LiRuF6 (P312), +1% biaxial strain in the (11-20) plane by DFT-PBEsol => minimum optical phonon frequency ω_min at the Γ point (imaginary modes negative) 111.3 cm^-1
monoclinic Ba₂CdO₃ (C2/c) by DFT-PBEsol => static relative permittivity 23
orthorhombic SnMoGe₂ (Pmc2₁) by DFT-PBEsol => mean density of states in a window of roughly ±0.2 eV centred on EF 0.302 states/eV per atom
NaAlTe2 (C2) by DFT-r2SCAN => crystallographic density Dx 2.757 g cm⁻³, mean nearest-neighbor separation 2.760 Å, a 6.494 Å, lattice parameter b 15.34 Å, unit cell dimension c 7.383 Å, lattice parameter β (conventional cell) 90.31 °